DFT results

Calculations on Mg2Pd2Zn [Immm] with r²SCAN yield an Im ε_inter at ħω = 0.5 eV of 65, an Im ε_inter at ħω = 0.75 eV of 24, an Im ε_inter at ħω = 1 eV of 12, an Im ε_inter at ħω = 1.25 eV of 9.7, an Im ε_inter at ħω = 1.5 eV of 9.2 and an Im ε_inter at ħω = 2 eV of 8.7. Calculations on ScHfIn6 [P4/mmm] with r²SCAN yield an Im ε_inter at ħω = 3 eV of 15 and an Im ε_inter at ħω = 5 eV of 7.9. With r²SCAN, we obtain for Ti3NbAl3 [P63/m] an Im ε_inter at ħω = 0.5 eV of 62, an Im ε_inter at ħω = 0.75 eV of 38, an Im ε_inter at ħω = 1 eV of 31, an Im ε_inter at ħω = 1.25 eV of 30, an Im ε_inter at ħω = 1.5 eV of 29 and an Im ε_inter at ħω = 2 eV of 23. With r²SCAN, we obtain for Ag2Au3Zn6 [Cmmm] an Im ε_inter at ħω = 0.5 eV of 119, an Im ε_inter at ħω = 0.75 eV of 44, an Im ε_inter at ħω = 1 eV of 24, an Im ε_inter at ħω = 1.25 eV of 21, an Im ε_inter at ħω = 1.5 eV of 26 and an Im ε_inter at ħω = 2 eV of 19. Calculations on Ni6Zn5Sn [Cmmm] with r²SCAN yield an Im ε_inter at ħω = 3 eV of 7.6 and an Im ε_inter at ħω = 5 eV of 8.3. Calculations on Zr3Au2Ga4 [C2/m] with r²SCAN yield an Im ε_inter at ħω = 0.5 eV of 43, an Im ε_inter at ħω = 0.75 eV of 33, an Im ε_inter at ħω = 1 eV of 25, an Im ε_inter at ħω = 1.25 eV of 23, an Im ε_inter at ħω = 1.5 eV of 25 and an Im ε_inter at ħω = 2 eV of 20. With r²SCAN+rVV10, we obtain for RbYbS2 [R-3m] an Im ε_inter at ħω = 3 eV of 1.7 and an Im ε_inter at ħω = 5 eV of 3.6. Calculations on A15 Nb3Sn with r²SCAN yield an Im ε_inter at ħω = 3 eV of 21 and an Im ε_inter at ħω = 5 eV of 8.9.